Computed values

We ran a collision-limit estimate on CCSD(T)//PBE0-D3(BJ) on the gas-phase reaction InCpMe2 → InCpMe + Me (remark: not checked against measurements) and found that its upper bound on log10(k∞/s⁻¹) at 200 °C is -8.0, its upper bound on log10(k∞/s⁻¹) at 300 °C is -3.3 and its upper bound on log10(k∞/s⁻¹) at 400 °C is 0.0.
We ran rev-vdW-DF2 with HSE06 band edges on interstitial Ar in HfO2 (Pca21) (with the pure elements as reservoirs) (remark: a lower state may be missing; not checked against measurements) and found that its formation energy with the Fermi level at midgap is 7.09 eV and its favored charge state for the Fermi level at the gap center is 0.00 e.
When the aqueous oxidation of the Si-H bond of Si(SiH3)2F-H (a cluster model of silicon) by peracetic acid (3 further explicit waters, etchant at 1 mol/L, multistep oxidation) is calculated with LC-ωPBE-D3(BJ)/SMD//B3LYP-D4 (remark: this method missed its lab check), the free energy of activation ΔG_act (25 °C, max. rise from reactants or any prior minimum) is 102.2 kJ mol⁻¹ and the log10 k (Eyring, per bond, k in s⁻¹, 25 °C, 1 M etchant) is -5.1.
We ran optB88-vdW//rev-vdW-DF2 on the reaction RuO2* → RuO* + O* on Ru(0001) precovered with 5.9 I per nm² (1.02 nm² cell) (remark: the same calculation in rev-vdW-DF2 missed its lab check on clean surfaces' barriers; the barrier may be too high, as the path starts above the reactants' lowest state) and found that its forward barrier E_a,fwd, referenced to the adsorbed reactant is 0.32 eV, its reverse activation energy relative to the separately adsorbed products is 0.88 eV and its E_TS(covered) − E_TS(clean), both relative to the gas phase is 1.10 eV.
When the etch step *OH + *OH → *O + H2O(g) (H2O forming from OH and a neighbouring OH; once the site has reacted with 2 HBr) on clean rutile TiO2(110) surface (1.15 nm² cell) is calculated with r²SCAN+rVV10 (remark: sensitive to the slab's thickness; the initial surface may have a lower form), the zero-point energy correction to the barrier height is -0.10 eV and the ZPVE correction to the reaction energy to the isolated products is -0.07 eV.
When the aqueous reaction Si(NH2)(SiH3)2(NHSiH3) + H2O → SiH3(NH2) + Si(OH)(NH2)(SiH3)2 (undissociated molecules at 1 mol/L in pure water, no explicit solvent) is calculated with ωB97M-V/SMD//B3LYP-D4 (remark: checked against only a few measurements), the ΔG_rxn at 25 °C is -35.7 kJ mol⁻¹ and the electronic reaction energy is -18.9 kJ mol⁻¹.
When the aqueous equilibrium [HfF6]²⁻ + F⁻ ⇌ [HfF7]³⁻ is calculated with LC-ωPBE-D3(BJ)/SMD//B3LYP-D4 with no outer waters (remark: the same calculation in ωB97M-V/SMD missed its lab check; the method's mean absolute error on like measurements is 8.8 log units), the log10 of the complex formation constant at 25 °C is -4.7.
When antipolar orthorhombic (Pbca) ZrO2 with Ce on 12.5% of the cation sites, with the dopants clustered on neighbouring sites (stress-free, Zr28Ce4O64 cell) is calculated with DFT-PBEsol (remark: not checked against measurements), the energy referenced to the polar Pca21 structure is -5.7 meV per formula unit.
We ran PBEsol on r²SCAN geometries on an interstitial Ga atom in porous organosilicate glass (SiCOH) with two methyls per three Si atoms (Fermi level at mid-gap) (remark: not checked against measurements; the glass is a bond-switching model) and found that its ground-state charge state is 1 e.
We ran B2GP-PLYP-D3(BJ)//ωB97X-D3(BJ) on the gas-phase ion-pair formation e⁻ + dioxane → C4H7O2⁺ (SMILES [CH]1COCCO1) + H⁻ + e⁻ (parent molecule: 1,4-dioxane) (remark: not checked against measurements) and found that its thermochemical threshold E_th(0 K) is 9.90 eV.
We ran DFT-HSE06 on a lanthanum–oxygen divacancy in rhombohedral LaAlO3 (in its lowest form at each charge) (remark: rough, as the host's stress is far from linear; not checked against measurements) and found that its lowest principal value of the defect elastic dipole, q = -1, Fermi energy at the valence-band maximum (expansion positive) is -7.5 eV, its second-largest principal value of the elastic dipole tensor P_ij at q = -1 with the Fermi level at the valence band edge (positive sign for expansion) is 0.0 eV and its highest elastic dipole principal value for the defect with charge -1, Fermi level at the top of the valence band (expansion positive) is 4.3 eV.
When the aqueous cleavage of the Si-O bond of Si(C3H7)(OH)2-OSiH3 (a cluster model of a low-k film or a silane's monolayer) by acid hydrolysis with H3O⁺ (3 further explicit waters, etchant at 1 mol/L, associative path) is calculated with PBE0-D3(BJ)/SMD//B3LYP-D4 (remark: this method missed its lab check; probably too high, as the hydronium must stay beside the bond), the free energy of activation ΔG_act (25 °C, max. rise from reactants or any prior minimum) is 90.7 kJ mol⁻¹ and the log10 k (Eyring, per bond, k in s⁻¹, 25 °C, 1 M etchant) is -3.1.
When the band of the Si-H stretch of SiH bonded to Ge and two Si (one mode per cell) at the reacting site before the step SiH2Cl* → SiH* + HCl(g) (at two bonded surface atoms (Ge-SiH2Cl and Ge-H)) on H/Si(110) (H-capped everywhere but the reacting site) (1.3 nm² cell) is calculated with rev-vdW-DF2, the d_avg of the bonds involved in the stretching mode is 1.505 Å.
When gaseous RuF4 is calculated with ωB97X-D3(BJ), the μ is 0.00 D.
When the reaction O-H* + SiH2Me2 → O-SiHMe2* + H2 (first ligand exchange) on amorphous SiO2 with 4.1 × 10¹⁴ OH groups/cm² (1.45 nm² cell) is calculated with transition-state theory on r²SCAN+rVV10 (remark: this method missed its lab check on barriers; one patch of a glass that a learned potential made), the log_10 k(300 °C) for barrier crossing by the adsorbed reactant (k in s⁻¹) is -0.2 and the log_10 k(400 °C) for barrier crossing by the adsorbed reactant (k in s⁻¹) is 1.6.
When an O atom (bonded to 1 In and 3 Zn; 3.17 Å from the defect) at an O vacancy (charge 0; the missing O was bonded to 3 In and 1 Zn; nearest metals Zn at 1.9 Å, In at 2.1 Å, In at 2.2 Å, In at 2.7 Å and Zn at 3.3 Å) in amorphous In-Zn mixed oxide with a molar In-to-Zn ratio of 1:1 is calculated with DFT-r2SCAN (remark: not checked against measurements; a learned potential made the glass; the structure isn't a minimum in HSE06; it may ionize in a larger cell; with the core hole its sign may differ), the ΔE_B(O 1s, initial state) with respect to the pristine-film O average is -0.06 eV and the change in the atom's initial-state O 1s binding energy on introducing the defect is 0.15 eV.
We ran optB88-vdW//rev-vdW-DF2 on TiI adsorbed on the Si/Ti termination of Ti5Si3(0001) (remark: the same calculation in rev-vdW-DF2 missed its lab check; some starts fell apart, so it may be short-lived) and found that its formation energy relative to Ti(s), HI(g) and H2(g) is -2.58 eV.
We ran PBEsol on r²SCAN+rVV10 geometries on Si in place of Hf at the 180° domain wall on (010) in polar orthorhombic (Pca21) Hf0.5Zr0.5O2 (with the tetragonal pattern kept and the polar layers in register, cations ordered in planes that alternate along c, at +1% biaxial strain across the polar axis, charge 0, defect at (0, 0, 0) of the non-polar parent's cell, one defect per 53 Å² of wall) (remark: not checked against measurements; the defect partly reverses its neighbours; the wall slides freely from some places) and found that its defect–domain-wall binding energy (positive = attractive) is 0.790 eV.
When a Zn atom (neighbours O at 1.90, 1.94, 2.02 and 2.15 Å; nearest metal Zn at 2.78 Å; 1.58 Å from the defect) at an O vacancy (charge +1; the missing O was bonded to 2 Ga and 2 Zn; nearest metals Zn at 1.6 Å, Ga at 1.8 Å, Ga at 2.3 Å, Zn at 2.4 Å and Ga at 3.4 Å) in a-InGaZnO (In:Ga:Zn = 1:3:2) is calculated with HSE06 on r²SCAN geometries (remark: not checked against measurements; a learned potential made the glass; the isotropic part lacks core polarization; this form is never the stable one in HSE06), the isotropic part of the ⁶⁷Zn hyperfine interaction is 57.3 MHz, the ⁶⁷Zn HFC tensor principal value of least magnitude is 51.1 MHz, the intermediate-magnitude principal component of the zinc-67 hyperfine interaction is 52.8 MHz and the largest-magnitude principal value of the ⁶⁷Zn hyperfine tensor is 67.8 MHz.
We ran RPBE//r²SCAN+rVV10 on the reaction EtI → C2H4I* + H* (by C-H scission; EtI = iodoethane) on clean (111) surface of copper (0.88 nm² cell) (remark: r2SCAN+rVV10 missed its lab check on barriers; a lower path may exist) and found that its activation energy from the adsorbed state is 1.78 eV and its apparent activation energy relative to the separated reactants is 1.97 eV.
When tetrakis(dimethylamido)hafnium adsorbed on a full inhibitor layer of pivalic acid (bound by tBuCOOH + NH2* → C5H9O2* + NH3; 3.4 per nm²) on amorphous Si3N4 with 4.3 NH2 and 4.3 NH per nm² (1.16 nm² cell, gas at 10 Pa) is calculated with transition-state theory on ωB97M-V//r²SCAN+rVV10 (remark: not checked against measurements; one patch of a glass that a learned potential made; the slab has a lower form; with estimated vibrations), the log10(θ) at adsorption-desorption equilibrium for the intact molecule, 250 °C, reactions ignored is -8.8.
We ran r²SCAN+rVV10 on a wurtzite Al0.67Sc0.33N(0001) film sandwiched between two Pt(111) electrodes under short-circuit boundary conditions (8 cation planes thick, ordered alloy with zigzag chains of the rarer cation, fcc Pt strained to fit the film, abrupt single-domain model, with 1/3 N removed and 1/3 O added for each outermost cation at its top interface, polarized away from the top interface, planes counted from the interface that the polarization points away from) (remark: not checked against measurements) and found that its Fermi-level density of states of cation layer 7 is 0.011 per eV per cation and its Fermi-level density of states of cation layer 8 is 0.019 per eV per cation.
We ran PBE0-D3(BJ) on the gas-phase reaction SiH2(PMe3) → SiH2 + PMe3 (remark: not checked against measurements) and found that its BDE_298 is 188.4 kJ mol⁻¹ and its ΔS_rxn at 298 K and 1 bar is 141 J/(mol K).
We ran scalar-relativistic r²SCAN on the Cl–Zr pair (neutral atoms, isolated) (lowest electronic state found) and found that its energy gap between the two lowest electronic configurations found at 0.9 Å is 0.06 eV, its energy gap between the two lowest electronic configurations found at 1.1 Å is 0.07 eV, its energy gap between the two lowest electronic configurations found at 1.2 Å is 0.48 eV, its energy gap between the two lowest electronic configurations found at 1.3 Å is 0.11 eV, its energy gap between the two lowest electronic configurations found at 1.4 Å is 0.18 eV and its energy gap between the two lowest electronic configurations found at 1.5 Å is 0.26 eV.